At the GGA-PBEsol level, a (111)-oriented surface of Ru₃Pt (Pm3̄m, no. 221) (4.4 Å slab) shows a DOS near EF (about ±0.2 eV) of 1.498 states/eV per atom.
At the GGA-PBE level, GaAl₃PAs₃ (R3m, no. 160) shows a calculated widest DOS gap near the Fermi level EF of 1.255 eV and a calculated electronic gap between occupied and empty levels of 1.255 eV.